Simulation summary

rev-vdW-DF2 run on PbSrPBr [R3m] finished: volume = 30.9 Å^3/atom
rev-vdW-DF2 run on VHfTaTe6 [R3] finished: mean density of states in a window of roughly ±0.2 eV centred on E_F = 0.531 states/eV per atom, spin polarization near the Fermi level = 18.18 %, largest on-site spin moment = 1.566 μ_B
r2SCAN+SOC run on SrCaPd2Al4Si2 [C2] finished: mean density of states in a window of roughly ±0.2 eV centred on E_F = 0.267 states/eV per atom
r2SCAN run on CoIrAl2 [I4/mmm] finished: crystal density = 10.14 g/cm3, mean nearest-neighbour (NN) spacing = 2.526 angstrom, a-axis length = 4.126 angstrom, c-axis lattice parameter = 11.73 angstrom, avg. NN distance at the Ir site (8 neighbors) = 2.531 angstrom